Computed values

1. 4H-silicon carbide (P63mc, hexagonal), iron in an interstitial position, 4H polytype, neutral, 2 unpaired electrons, 1e20 defects/cm³, 300 K, relaxation-time approximation: HSE06 (partly with r2SCAN force constants) + T-matrix and Boltzmann transport (remark: the same calculation in r2SCAN missed its lab check; leaves out scattering by the defect's spin or reorientation; from a small supercell, whose images affect the defect strongly) frequency up to which the spectral thermal conductivity integrates to 50% of κ_lat 2.1 THz, phonon mean free path at 50% cumulative thermal conductivity 1500 nm